When a neutral missing indium atom in Ca1 In2 P2 [P63/mmc] is calculated with r2SCAN+rVV10, the ΔM_tot per vacancy is 0.00 μ_B.
We ran r2SCAN+rVV10 on a neutral missing sulfur atom in ordered ZnTe0.8S0.2 [I-4] and found that its ΔM_tot per vacancy is 0.00 μ_B.
We ran DFT-r2SCAN on a neutral missing carbon atom in C2 Nb1 Zr1 [R-3m] and found that its ΔM_tot per vacancy is 0.00 μ_B.
We ran DFT-r2SCAN on a neutral missing potassium atom in K2B4O5(OH)4·H2O [P-1] and found that its ΔM_tot per vacancy is 0.97 μ_B.
When a neutral missing oxygen atom in Ba1 O6 Ta4 [P4/mmm] is calculated with DFT-r2SCAN, the ΔM_tot per vacancy is 0.00 μ_B.
We ran DFT-r2SCAN on a neutral missing lanthanum atom in La3 Nb1 O7 [Cmcm] and found that its ΔM_tot per vacancy is 1 μ_B.
When a neutral Cd vacancy in Cd4TeSe2S [I-42m] is calculated with r2SCAN+rVV10, the ΔM_tot per vacancy is 0.00 μ_B.
We ran DFT-r2SCAN on a neutral missing nitrogen atom in B1 N3 Ti6 [P21/m] and found that its ΔM_tot per vacancy is 0.00 μ_B.
When a neutral missing selenium atom in Bi8 Se7 [P-3m1] is calculated with r2SCAN+rVV10, the ΔM_tot per vacancy is 0.00 μ_B.
When a neutral Sb vacancy in LaPd4Sb2 [P42/mnm] is calculated with DFT-r2SCAN, the ΔM_tot per vacancy is 0.00 μ_B.
We ran DFT-r2SCAN on a neutral missing calcium atom in Ca1 Mg1 Pd1 [Pnma] and found that its ΔM_tot per vacancy is 0.00 μ_B.
We ran DFT-r2SCAN on a neutral N vacancy in LiGe2N3 [Cmc21] and found that its ΔM_tot per vacancy is 1 μ_B.
When a neutral missing zinc atom in Pr1 Rh2 Zn4 [I4/mmm] is calculated with DFT-r2SCAN (remark: 4f moments left out), the ΔM_tot per vacancy is 0.00 μ_B.
We ran DFT-r2SCAN on a neutral missing palladium atom in Ga16 Pd7 Zr6 [Fm-3m] and found that its ΔM_tot per vacancy is 0.00 μ_B.
We ran r2SCAN+rVV10 on a neutral missing selenium atom in Bi3 Sc4 Se1 [Cmmm] and found that its ΔM_tot per vacancy is 0.00 μ_B.
When a neutral missing manganese atom in Al2 Mn1 Ni1 [I4/mmm] is calculated with DFT-r2SCAN, the ΔM_tot per vacancy is 4.02 μ_B.
We ran r2SCAN+rVV10 on a neutral missing antimony atom in Li1 Sb1 Se2 [Pnma] and found that its ΔM_tot per vacancy is 1 μ_B.
When a neutral missing bismuth atom in Bi1 Mg2 O4 [Pmna] is calculated with DFT-r2SCAN, the ΔM_tot per vacancy is 0.00 μ_B.
We ran DFT-r2SCAN on a neutral missing silicon atom in K6 O7 Si2 [P21/c] and found that its ΔM_tot per vacancy is 0.00 μ_B.
We ran r2SCAN+rVV10 on a neutral missing tellurium atom in Ag3 Cs1 Dy2 Te5 [Cmcm] (remark: 4f moments left out) and found that its ΔM_tot per vacancy is 0.00 μ_B.
We ran r2SCAN+rVV10 on a neutral missing mercury atom in Hg2 Mg1 Te3 [Cc] and found that its ΔM_tot per vacancy is 0.00 μ_B.
We ran DFT-r2SCAN on a neutral missing oxygen atom in Ba1 Mo2 O6 Sr1 [Fm-3m] and found that its ΔM_tot per vacancy is 0.00 μ_B.
When a neutral missing silver atom in Ag3 Se4 Si1 [I-42m] is calculated with r2SCAN+rVV10, the ΔM_tot per vacancy is 0.00 μ_B.
When a neutral S vacancy in ScInS2 [P63/mmc] is calculated with DFT-r2SCAN, the ΔM_tot per vacancy is 0.00 μ_B.